## Cu(111) with no preadsorbed species, band of the twist of CH2 bonded to C and S (mixed with the rock of CH3 bonded to C; the lower in wavenumber of 2 such; one mode per cell) at the reacting site after the step EtSH → SEt* + H* (EtSH dissociates at a bond to H), A_cell = 0.9 nm²
rev-vdW-DF2 results
remark: such values missed their lab check in r2SCAN+rVV10; the product may have lower forms
harmonic vibrational frequency: 976 cm-1

## amorphous form of Ga2O3, Ga atom (bonded to 6 O at 1.88 to 2.04 Å), pristine structure from quench run 4
LAK on r²SCAN geometries results
remark: such values missed their lab check; a learned potential made the glass
⁷¹Ga quadrupolar coupling constant C_Q: -13.2 MHz

## InGaZnO4 (P2/m), vacancy of O next to interstitial H, with its cations ordered, on the O site with 1 Ga + 3 In neighbours at a mean 2.15 Å, net spin 0 μB at charge +3 and 1 μB at charge +2, in a metastable form at charge +2
HISS results
remark: one charge is never the lowest (negative U); the pair isn't bound at some charges; an unsure charge correction
configuration-coordinate difference ΔQ between the q = +3 and q = +2 equilibrium geometries: 3.83 amu^½ Å
largest atom displacement on changing charge state, +3/+2: 0.20 Å

## hydroxylated α-cristobalite SiO2(101) with 4.9 single silanols per nm², reaction O-HfCl3* + H2 → O-HfHCl2* + HCl (co-reactant's ligand exchange; following O-H* + HfCl4 → O-HfCl3* + HCl; the grafted Hf is bonded to one O and one OH of the surface), lateral cell area of 1.63 nm²
rev-vdW-DF2//r²SCAN+rVV10 results
remark: r2SCAN+rVV10 missed its lab check on barriers
activation energy from the adsorbed state: 1.63 eV
apparent activation energy (TS relative to the separated reactants): 1.55 eV
reverse activation barrier measured from the adsorbed final state: 0.06 eV
overall energy barrier including desorption (largest rise from any state to a later one): 1.97 eV

## gas-phase dissociation P(iPr)Cl2 → P(iPr)Cl + Cl
CCSD(T)//ωB97X-D3(BJ) results
remark: not checked against measurements
bond dissociation energy D_0: 3.44 eV

## reactant complex of the gas-phase reaction Ru(cyclo[CHCHCHCHN])(EtCp) + Si(OH)4 → Ru(OSi(OH)3)(EtCp) + cyclo[CHCHCHCHNH], singlet; second reactant: a molecular model of a silanol, in a model with no Si-H; surface modeled: silica
ωB97X-D3(BJ) results
entropy change from the isolated reactants at 298 K and 1 bar: -176.3 J/(mol K)
q_Hirshfeld (first reactant fragment): 0.11 e

## Ge-substituted ZnO (P63mc, Zn-site dopant fraction 2.78%, dopant concentration 1.2×10²¹ cm⁻³), periodic dopants in the neutral charge state, lattice vectors of the r2SCAN-relaxed undoped host, spin-orbit effects omitted
LAK on r²SCAN geometries results
remark: not checked against measurements
band velocity at the Fermi surface normalized to the undoped band's (corrected for the dopant array's band folding): 0.99
Fermi-surface spectral weight of the unfolded band: 91 %
Ge band character at EF: 4.0 %
wavefunction weight of the undoped band on the replaced atom at kF: 1.2 %

## rutile magnesium difluoride (P42/mnm), Mo(Mg)
HSE06 results
remark: less sure for a partly filled d or f shell; the host's gap may be too narrow
trap level Et − Ev (2+/+): 2.69 eV
trap depth Ec − Et (2+/+): 6.78 eV
trap level Et − Ev (+/0): 7.13 eV
trap depth Ec − Et (+/0): 2.34 eV